First-principles data

## Mn monomer on Hf(0001)
DFT (PBEsol) results
closest Hf separation at the diffusion saddle point (lowest-barrier hop): 2.62 Å
adatom height at the transition state of the easiest hop, relative to the clean surface's outermost atom: 1.97 Å
adatom local spin magnetic moment, magnitude, by Hirshfeld analysis at the saddle of the minimum-barrier hop: 3.78 Bohr magnetons